With optB86b-vdW, we obtain for indium oxide iodide in Pmmn, orthorhombic a volume of 24.5 Å³ per atom. With r²SCAN, we obtain for MoSbTi4 in P-3m1, trigonal a volume of 17.2 Å³ per atom. With r²SCAN+rVV10, we obtain for CsSbSn in Pnma, orthorhombic a volume of 45.6 Å³ per atom. Calculations on LuPt in Pm-3m with r²SCAN yield a volume of 19.7 Å³ per atom.